Simulation summary

PBE+D3 gives a neutral Al-on-Au antisite in LaAuAl3 (space group I4mm) (25-atom supercell, referenced to the pure elements) (remark: doubtful: it includes the strain energy of another functional's geometry) a defect formation energy of 1.42 eV.

DFT (r2SCAN) predicts that neutral interstitial O in TiTaWN3 (space group P3m1) (24-atom host supercell) has a largest shift of a host atom of 0.630 Å.

DFT (r2SCAN) predicts that C substituting for N (next to 3 Hf and 3 Ti) in HfTi3N4 (space group R-3m) (sublattice concentration 1/16) has a density of states within about 0.4 eV of the Fermi level of 0.376 states/eV per atom.

DFT-PBE predicts that ZrHfTi2O8 (space group P-1) has an energy of formation of -3.24 eV/atom.

DFT-PBE predicts that HfPtGe2 (space group Pmn21) has a volume of 18.3 Å³/atom.

DFT (LDA) gives MgZnO2(11-20) (space group P-6m2) (5.2 Å slab) an electron affinity of 3.92 eV.

DFT-PBE predicts that In4SbAs3 (space group P-43m) has a volume of 31.3 Å³/atom.

MS2 predicts that In substituting for Sn (site 1 of 6) in AuCuSn2 (space group P3m1) (dopant: In, 16.7%) has a density of states within about 0.4 eV of the Fermi level of 0.337 states/eV per atom.